Computed values

When the homogeneous gas reaction in which MoCl4 oxidatively adds CH3OH to afford MoH(CH3O)Cl4 is calculated with ωB97M-V//ωB97X-D3(BJ), the Eckart tunneling factor at the highest transition state (100 °C, singlet path) is 2.3, the Eckart tunneling factor at the highest transition state (200 °C, singlet path) is 1.7, the Eckart tunneling factor at the highest transition state (300 °C, singlet path) is 1.4 and the Eckart tunneling factor at the highest transition state (400 °C, singlet path) is 1.3. We ran HSE06//r2SCAN+rVV10 on the removal of one surface atom as TiF4(g) on rearranged form of fluorinated rutile TiO2(110), with terminal F and bridging F, after replacing 0.9 O per nm² by 2 F each (1.15 nm² cell) (remark: not checked against measurements; an upper bound; sensitive to the slab's thickness) and found that its removal energy (at the easiest site found, with any ligands taken from the surface) is 1.92 eV. When the reaction O-H* + Ru(dmbd)(CO)3 → O-Ru(CO)3(dmbd·H)* (Ru(dmbd)(CO)3 = tricarbonyl(2,3-dimethylbutadiene)ruthenium) at a full inhibitor layer of acetic acid (bound by AcOH + OH* → C2H3O2* + H2O; 0.7 per nm²) on methylated amorphous SiO2 with 2.8 × 10¹⁴ Si-CH3/cm² and 1.4 × 10¹⁴ OH/cm² (SiOCH model) (1.45 nm² cell, gas at 10 Pa) is calculated with transition-state theory on optB88-vdW//r2SCAN+rVV10 (remark: not checked against measurements; an unconfirmed saddle; one patch of a glass that a learned potential made; the product can fall back, so it assumes a further step that takes 1 s; the slab may have a lower form; with estimated vibrations), the log10 of the net rate per site in s⁻¹, ignoring competing reactions (150 °C) is -31.4, the log10 of the net rate per site in s⁻¹, ignoring competing reactions (250 °C) is -28.3 and the log10 of the net rate per site in s⁻¹, ignoring competing reactions (350 °C) is -26.2. When GaN:Ge (P63mc, [Ge] = 1.2×10²¹ cm⁻³, 2.78% of Ga sites) (periodic array of neutral dopants, at the undoped r2SCAN lattice, no spin-orbit coupling) is calculated with HSE06 on r2SCAN geometries (remark: not checked against measurements), the Fermi level above the conduction band edge (undoped host with as many electrons in rigid bands) is 1.329 eV and the density of states at the Fermi level (undoped host with as many electrons in rigid bands) is 2e+21 per eV per cm³. We ran LDA on r2SCAN+rVV10 geometries on a free-standing (111) slab of polar orthorhombic (Pca21) Hf0.5Zr0.5O2 with 5 cation layers (polar axis c, Hf and Zr in alternate planes, bare) (remark: not checked against measurements; includes the effect of the field from its faces' net charge) and found that its excess energy per surface area (mean of both faces, relative to the crystal) is 1.590 J/m² and its energy relative to the bulk monoclinic (P21/c) phase is 493.8 meV per cation. We ran transition-state theory on HSE06-D3(BJ)//r2SCAN+rVV10 on the reaction O-[C3H9Si]* + HfCl4 → O-HfCl3* + [C3H9Si]Cl at a full inhibitor layer of (dimethylamino)trimethylsilane (bound by SiMe3(NMe2) + H* → SiC3H9* + C2H7N; 3.4 per nm²) on amorphous InGaZnO4 with 6.9 OH per 100 Å² of surface (1.16 nm² cell, gas at 10 Pa) (remark: not checked against measurements; one patch of a glass that a learned potential made; the slab has a lower form; with estimated vibrations) and found that its log10 of the rate constant of the reaction from the adsorbed state in s⁻¹ (250 °C) is -7.4. When an N atom (bonded to 2 Ru and Al of the surface) of reacted NO (split into N (on Al and Ru) and O (on Al and Ru)) on RuAl(110) (clean surface) (coverage 1.00 per nm²) is calculated with PBEsol ΔSCF on r2SCAN+rVV10 geometries (remark: not checked against measurements; other products may be lower), the core-level N 1s binding-energy shift (relative to N bonded to 3 H in gaseous NH3, after adding the adsorbate-free surface's work function) is -3.54 eV. We ran r2SCAN ΔSCF on r2SCAN+rVV10 geometries on a C atom (in C2H5; bonded to 3 H and C) of reacted ZnEt2 (split into C2H5Zn (on Ge) and C2H5 (on Si)) on Si0.5Ge0.5(100)-(2×1), with one H on each dimer atom (coverage 0.82 per nm²) (remark: not checked against measurements; one random arrangement of the alloy; other products may be lower) and found that its core-level C 1s binding-energy shift (relative to C bonded to 3 H and C in gaseous ZnEt2) is -0.64 eV, its initial-state part of the C 1s shift (relative to C bonded to 3 H and C in gaseous ZnEt2) is 0.86 eV and its final-state (screening) part of the C 1s shift (relative to C bonded to 3 H and C in gaseous ZnEt2) is -1.50 eV. When ScI3(ads) on Al3Sc(111) with Al/Sc termination is calculated with optB88-vdW//rev-vdW-DF2 (remark: the same calculation in rev-vdW-DF2 missed its lab check), the adsorption energy (negative if bound) is -3.65 eV and the formation energy (against Sc(s), HI(g) and H2(g)) is -7.86 eV. When the reaction Ru(dmpd)2* → Ru(dmpd)* + dmpd* on Ru(10-11) (dmpd: 2,4-dimethylpentadienyl) is calculated with RPBE//rev-vdW-DF2 (remark: the path may rise further; only an estimate, as no saddle converged), the energy of the transition state relative to the gas-phase reactant is 2.03 eV. We ran r2SCAN+rVV10 on NiCp2 adsorbed on fluorinated monoclinic HfO2(-111), with 18.3 F per nm² (coverage 0.76 per nm², intact) (remark: the surface is metastable, as it has a lower form; a bond of the surface opens) and found that its deformation energy of the surface is 0.19 eV, its deformation energy of the adsorbate is 0.03 eV, its interaction energy of the deformed adsorbate and surface is -0.93 eV and its nonlocal dispersion term of the adsorption energy is -0.43 eV. When t-phase Hf0.5Zr0.5O2 (space group P42/nmc) with 12.5 cation% Y and 12.5 cation% Ta (stress-free, one quasi-random Hf12Zr12Y4Ta4O64 cell) is calculated with DFT-HSE06 (remark: not checked against measurements), the mean optical permittivity is 4.55. When gaseous TeI (name: tellurium monoiodide) is calculated with ωB97X-D3(BJ), the Hirshfeld charge on the Te atom is 0.04 e, the Hirshfeld charge on the I atom is -0.04 e, the Hirshfeld spin population on the Te atom is 0.86 and the Hirshfeld spin population on the I atom is 0.14. When the reaction Zn-O + H2O → Zn-OH + H-O of one molecule with one Zn-O bond in amorphous Zn2SiO4 (at one 1.93 Å bond picked for a low transition state, with the attacked Zn bonded to 4 O, and the leaving O to 1 Si and 2 Zn at angles of 107° and 117° to the bond) is calculated with r2SCAN+rVV10 (remark: not checked against measurements; a learned potential made the glass; other bonds change too; the search is unsure in glasses with a metal), the energy of the molecule beside the bond before it reacts (relative to the free gas and the empty glass) is -1.11 eV. We ran a mean-field microkinetic model on optB88-vdW//rev-vdW-DF2 (worse than guessing on published processes) on thermal ALD of PtSi on Si-terminated PtSi(011) (axes b < a < c) from Pt(PF3)4, then SiH4 (doses: 10 Pa for 2 s then 100 Pa for 10 s, with 5 s purges) (remark: this model missed its lab check; growth from the precursor alone may be false; its growth probably isn't truly self-limited; saturation is unsure, as dense layers rebuild the surface; self-limited growth) and found that its net Pt growth per cycle (200 °C) is 1.1 atoms/nm² and its net Si growth per cycle (200 °C) is 1.1 atoms/nm². When the gas-phase dissociation TeHBr → TeH + Br is calculated with r2SCAN-D4//ωB97X-D3(BJ) (remark: not checked against measurements), the bond dissociation energy at 0 K is 2.07 eV.